Computed values

HSE06 run on trigonal Ag2 Fe1 O8 Rb1 V2 (P-3) finished: calculated lowest direct bandgap = 3.27 eV
HSE06 run on triclinic C6H8O4 (P1) finished: calculated lowest direct bandgap = 4.92 eV, calculated band gap in the presence of spin-orbit coupling = 4.72 eV